Simulation summary

At the r2SCAN with the gap of HSE06, with independent particles level, NiLaSrH5 (space group #11) shows an extinction coefficient k of the film at 193 nm of 1.41 and a film refractive index at 193 nm of 1.98. At the HSE06 hybrid DFT level, SnK2Te3 (space group #63) shows a calculated band gap of 0.0 eV. At the AMSET without the carriers' screening of phonons (r2SCAN's bands fitted to HSE06's, with spin-orbit coupling) level, ordered InSb0.5P0.5 (space group #122) shows an AMSET-calculated electron mobility μe at 300 K of 6151 cm²/Vs, a (S²σ)_max (n-type, T = 300 K, AMSET) of 8.1 μW/(cm K²), an AMSET-predicted Seebeck coefficient α at 300 K for 10¹⁹ cm⁻³ electron doping of -47 μV/K, a peak dimensionless figure of merit for electron carriers at 300 K with an assumed phonon thermal conductivity κph of 0.21, an AMSET-calculated n-type mobility at 300 K along the axis with the second-highest mobility of 5882 cm²/Vs and a polar optical phonon scattering rate of electrons in the pure crystal at 300 K of 4.7 per ps. According to r2SCAN+rVV10, magnesium silicon nitride (space group #92) has a mean atomic volume of 11 Å3/atom.